Simulation summary

Formula  Symmetry  Method  ΔE$_f$ [eV per atom]
Co$_7$GaY$_4$  R$\bar{3}$m, #166  r²SCAN  -0.2
BaCuSi4O10  P4/ncc  r²SCAN+U  -2.9
BiK$_3$O  P2$_1$/m, #11  r²SCAN+rVV10  -1.0
Sn$_2$Te$_3$  R$\bar{3}$m, #166  GGA-PBEsol  -0.2